Calculated properties

[r2SCAN+rVV10] monoclinic PrMnO4 (space group No. 14) (remark: 4f moments left out; the magnetic order is undecided): net magnetic moment μ = 0.33 μB per atom
[hybrid DFT (HSE06)] monoclinic Ag8MnGa7O16 (space group No. 12): net magnetic moment μ = 0.12 μB per atom
[DFT (r2SCAN)] orthorhombic FeSi2 (space group No. 64), hydrogen interstitial defect (H_i): binding energy of a single interstitial H atom = -0.78 eV, effective volume of one added hydrogen atom = 2.3 Å3, change in total cell magnetisation on addition of one hydrogen atom = 1 Bohr magnetons
[DFT (r2SCAN)] rhombohedral Zr8C4O3 (space group No. 166), (01-12) slab: specific surface energy = 1.70 J/m²